r2SCAN+D4 gives rhombohedral Ag$_{3}$K$_{3}$As$_{2}$ in R$\bar{3}$m a mean electronic dielectric constant ε$_{∞}$ of 7.369 and a polarization-averaged long-wavelength refractive index of 2.715. r2SCAN+D4 predicts that Sr3CaO4 in Pm-3m has a mean electronic dielectric constant ε$_{∞}$ of 3.529, a polarization-averaged long-wavelength refractive index of 1.879 and an optical anisotropy Δn (n$_{e}$ − n$_{o}$) of 0.000. r2SCAN+D4 gives orthorhombic ordered Ga$_{0.25}$Al$_{0.75}$Sb$_{0.5}$As$_{0.5}$ in Pmm2 (remark: doubtful) a mean electronic dielectric constant ε$_{∞}$ of 10.25 and a polarization-averaged long-wavelength refractive index of 3.201. PBEsol gives orthorhombic Mg$_{5}$OSe$_{4}$ in Immm (remark: doubtful) a mean electronic dielectric constant ε$_{∞}$ of 6.386 and a polarization-averaged long-wavelength refractive index of 2.527. PBEsol predicts that monoclinic CuK$_{5}$O$_{4}$ in C2/m (remark: doubtful) has a mean electronic dielectric constant ε$_{∞}$ of 3.759 and a polarization-averaged long-wavelength refractive index of 1.939. EV93 gives monoclinic ordered Sr$_{0.5}$Ca$_{0.5}$ZnTeO$_{5}$ in C2 a mean electronic dielectric constant ε$_{∞}$ of 3.584 and a polarization-averaged long-wavelength refractive index of 1.893. r2SCAN+D3(BJ)-ATM gives KY2F7 in Cmmm a mean electronic dielectric constant ε$_{∞}$ of 2.064 and a polarization-averaged long-wavelength refractive index of 1.437. r2SCAN+D3(BJ) predicts that rhombohedral WRb$_{3}$O$_{3}$F$_{3}$ in R3 has a mean electronic dielectric constant ε$_{∞}$ of 2.410, a polarization-averaged long-wavelength refractive index of 1.552 and an optical anisotropy Δn (n$_{e}$ − n$_{o}$) of -0.058.